Calculated properties

thermal (plasma-free) ALD of Pt on Pt(111), Pt(CH2CHCH2)2 + N2O chemistry, doses: 10 Pa for 2 s then 100 Pa for 10 s, with 5 s purges | a mean-field microkinetic model on rev-vdW-DF2 (worse than guessing on published processes) (remark: this model missed its lab check; the precursor already loosens a ligand as it lands; the model has no sink for the precursor's carbon, so any that stays limits growth; unlimited, CVD-like growth from an endless supply of gas, with solid C favoured) | net Pt atom uptake per ALD cycle at 100 °C: 55 atoms/nm² | net Pt atom uptake per ALD cycle at 200 °C: 14000 atoms/nm² | net Pt atom uptake per ALD cycle at 400 °C: 21 atoms/nm²